Calculated properties

gaseous SeH(iPr), name: hydrido(isopropyl)selenium
functional: ωB97M-V//ωB97X-D3(BJ)
proportion of Se 4p character in the vertically ionised molecular orbital: 95 %
root-mean-square orbital radius r_rms of the electron removed by vertical ionization: 1.5 Å

gaseous Se(vinyl), name: vinylselenium
functional: ωB97M-V//ωB97X-D3(BJ)
proportion of Se 4p character in the vertically ionised molecular orbital: 96 %
root-mean-square orbital radius r_rms of the electron removed by vertical ionization: 1.4 Å

gaseous SeH(SiH3), name: hydrido(silyl)selenium
functional: ωB97M-V//ωB97X-D3(BJ)
proportion of Se 4p character in the vertically ionised molecular orbital: 92 %
proportion of H 1s character in the vertically ionised molecular orbital: 7 %
root-mean-square orbital radius r_rms of the electron removed by vertical ionization: 1.6 Å

gaseous Se(SiMe3)F, name: fluoro(trimethylsilyl)selenium
functional: ωB97M-V//ωB97X-D3(BJ)
proportion of Se 4p character in the vertically ionised molecular orbital: 84 %
proportion of F 2p character in the vertically ionised molecular orbital: 8 %
proportion of C 2p character in the vertically ionised molecular orbital: 5 %
root-mean-square orbital radius r_rms of the electron removed by vertical ionization: 1.6 Å

gaseous Se(SiH3), name: (silyl)selenium
functional: ωB97M-V//ωB97X-D3(BJ)
proportion of Se 4p character in the vertically ionised molecular orbital: 92 %
proportion of H 1s character in the vertically ionised molecular orbital: 7 %
root-mean-square orbital radius r_rms of the electron removed by vertical ionization: 1.6 Å

gaseous SeI2, name: selenium diiodide
functional: ωB97M-V//ωB97X-D3(BJ)
proportion of Se 4p character in the vertically ionised molecular orbital: 58 %
proportion of I 5p character in the vertically ionised molecular orbital: 41 %
root-mean-square orbital radius r_rms of the electron removed by vertical ionization: 2.1 Å

gaseous SeEtCl, name: chloro(ethyl)selenium
functional: ωB97M-V//ωB97X-D3(BJ)
proportion of Se 4p character in the vertically ionised molecular orbital: 80 %
proportion of Cl 3p character in the vertically ionised molecular orbital: 15 %
root-mean-square orbital radius r_rms of the electron removed by vertical ionization: 1.6 Å

gaseous Se(NEtMe)(OH), name: (ethylmethylamido)(hydroxo)selenium
functional: ωB97M-V//ωB97X-D3(BJ)
proportion of Se 4p character in the vertically ionised molecular orbital: 80 %
proportion of O 2p character in the vertically ionised molecular orbital: 7 %
proportion of N 2p character in the vertically ionised molecular orbital: 5 %
root-mean-square orbital radius r_rms of the electron removed by vertical ionization: 1.6 Å

gaseous Se(SiH3)2, name: bis(silyl)selenium
functional: ωB97M-V//ωB97X-D3(BJ)
proportion of Se 4p character in the vertically ionised molecular orbital: 87 %
proportion of H 1s character in the vertically ionised molecular orbital: 12 %
root-mean-square orbital radius r_rms of the electron removed by vertical ionization: 1.7 Å